First-principles data

compound & space group & method & result \\
\hline
hexagonal CsEuTe2 & P63/mmc & v2-sregTM & near-Fermi-level density of states (DOS, window half-width ≈ 0.2 eV) 1.060 states/eV per atom; near-E_F spin polarization 80.87 %; largest local spin magnetic moment μ_spin 6.280 μ_B \\
hexagonal Mo2NTi & P63/mmc & vdW-DF-cx & near-Fermi-level density of states (DOS, window half-width ≈ 0.2 eV) 0.674 states/eV per atom \\